Simulation summary

Formula & Case & Functional & Remark & Result \\
\hline
amorphous Si$_{3}$N$_{4}$ surface with 4.3 NH$_{2}$ nm⁻² and 4.3 NH nm⁻² & reaction N-H* + SiHCl3 → N-SiHCl2* + HCl, in-plane cell area 1.16 nm² & HSE06-D3(BJ)//r2SCAN+rVV10 & r2SCAN+rVV10 missed its lab check on barriers; its edge-sharing tetrahedra may be unusually reactive; one patch of a glass that a learned potential made; the slab has a lower form & transition-state energy (relative to the separated reactants) -0.58 eV \\
organosilicate glass (SiCOH) with 25% of the bridging O atoms replaced by CH$_{2}$ (Si$_{32}$C$_{16}$O$_{48}$H$_{32}$ supercell) & reaction Si-O + HF → Si-F + H-O of one molecule with one Si-O bond, for one 1.62 Å Si–O bond selected for low transition-state energy, attacked Si coordinated by 3 O and 1 C, leaving O by 2 Si, Si–O–Si angle 127° & r2SCAN+rVV10 & barely checked against measurements; the glass is a bond-switching model; probably about 0.2 eV too low, to judge by coupled cluster on molecules; the attacked bond doesn't fully break & transition-state energy (relative to the free gas and the empty glass) 0.43 eV; activation barrier (from the molecule's lowest state beside the bond) 1.02 eV \\
a-SiO$_{2}$ with an OH site density of 4.1 sites/nm² & reaction Mo(cht)(CO)3 → Mo(cht)(CO)2* + CO (Mo(cht)(CO)3 = tricarbonyl(cycloheptatriene)molybdenum) at a full inhibitor layer of (dimethylamino)trimethylsilane (bound by SiMe3(NMe2) + H* → SiC3H9* + C2H7N; 2.8 per nm²), in-plane cell area 1.45 nm² & HSE06-D3(BJ)//r2SCAN+rVV10 & not checked against measurements; a spectator ligand has slipped on or left its metal; from a constrained structure, not a true saddle; one patch of a glass that a learned potential made; the slab has a lower form & transition-state energy (relative to the separated reactants) 2.34 eV; activation barrier (from the adsorbed state) 3.00 eV; shift of the transition-state energy by the inhibitor (inhibited less uninhibited surface, each at its best site) 1.78 eV \\
W(110) (clean surface) & reaction Mo(NMe2)4 → C8H23MoN4* + H* (by C-H scission; Mo(NMe2)4 = tetrakis(dimethylamido)molybdenum) at a full inhibitor layer of butanethiol (bound by BuSH → C4H9* + S* + ½ H2; 2.7 per nm²), in-plane cell area 1.48 nm² & rev-vdW-DF2//r2SCAN+rVV10 & not checked against measurements & transition-state energy (relative to the separated reactants) 0.42 eV; activation barrier (from the adsorbed state) 1.31 eV; shift of the transition-state energy by the inhibitor (inhibited less uninhibited surface, each at its best site) 4.24 eV; reaction energy (from the separated reactants to the adsorbed products) -0.29 eV \\
a-Al$_{2}$O$_{3}$ with an OH site density of 7.2 sites/nm² & reaction [C2H3O2]* + MoOCl4 → Cl* + [C2H3O2]MoOCl3* at a full inhibitor layer of acetic acid (bound by AcOH + OH* → C2H3O2* + H2O; 5.4 per nm²), in-plane cell area 1.11 nm² & r2SCAN+rVV10 & not checked against measurements; an unconfirmed saddle; one patch of a glass that a learned potential made; other bonds change too; the reference layer relaxed to a lower form; the slab has a lower form & transition-state energy (relative to the separated reactants) 1.08 eV; activation barrier (from the adsorbed state) 2.10 eV \\
bare Ru(0001) & reaction HfCp(NMe2)3 → Hf(C5H5)(NMe2)2* + NMe2* (HfCp(NMe2)3 = (cyclopentadienyl)tris(dimethylamido)hafnium) at a full inhibitor layer of CF3COOH (bound by CF3COOH → C2O2F3* + ½ H2; 6.3 per nm²), less one molecule per cell,, 1.57 nm² cell & rev-vdW-DF2//r2SCAN+rVV10 & not checked against measurements; an unconfirmed saddle; the inhibitors move aside, over an unknown barrier & transition-state energy (relative to the separated reactants) 1.37 eV; shift of the transition-state energy by the inhibitor (inhibited less uninhibited surface, each at its best site) 3.15 eV \\
Cu(111) (clean surface) & reaction SiH3(NiPr2) → C6H16NSi* + H* (by C-H scission; SiH3(NiPr2) = (diisopropylamino)silane) at a full inhibitor layer of butanethiol (bound by BuSH → C4H9S* + ½ H2; 6.1 per nm²), less one molecule per cell,, in-plane cell area 1.48 nm² & optB88-vdW//r2SCAN+rVV10 & not checked against measurements & transition-state energy (relative to the separated reactants) 2.28 eV; activation barrier (from the adsorbed state) 3.03 eV; shift of the transition-state energy by the inhibitor (inhibited less uninhibited surface, each at its best site) 1.85 eV \\
TiN (100), bare & reaction MoO2Cl2 → MoO2Cl* + Cl* at a full inhibitor layer of HCOOH (bound by HCOOH → CHO2* + ½ H2; 5.6 per nm²), in-plane cell area 1.78 nm² & r2SCAN+rVV10 & not checked against measurements; from a constrained structure, not a true saddle; the inhibitors move aside, over an unknown barrier & transition-state energy (relative to the separated reactants) 1.19 eV; activation barrier (from the adsorbed state) 1.79 eV; shift of the transition-state energy by the inhibitor (inhibited less uninhibited surface, each at its best site) 5.14 eV \\